{"compound": "famatinite Cu3SbS4", "space_group": "I-42m", "system": "+0.8% biaxial strain in the (100) plane", "method": "PBEsol", "min. optical phonon freq. at Γ (imag. as negative) [cm-1]": 75.48}
{"compound": "trigonal Al6N5P", "space_group": "P31m", "method": "PET-MAD-S 1.6+D3(BJ) (machine-learned potential)", "min. optical phonon freq. at Γ (imag. as negative) [cm-1]": 214.7, "mean phonon thermal conductivity κph at a temperature of 300 K [W/(m·K)]": 74.24, "κ_lat ⊥ c at 300 K [W/(m·K)]": 72.91, "lattice thermal conductivity parallel to c (300 K) [W/(m·K)]": 76.91, "directionally averaged lattice thermal conductivity at 300 K without isotope scattering [W/(m·K)]": 74.27}
{"compound": "B2 ZrCo", "space_group": "Pm-3m", "method": "TPSS", "remark": "not the ground state", "net magnetization [μB/atom]": 0.49}
{"compound": "rhombohedral Nb3W2", "space_group": "R-3m", "method": "PBEsol", "V/N [Å^3/atom]": 16.7}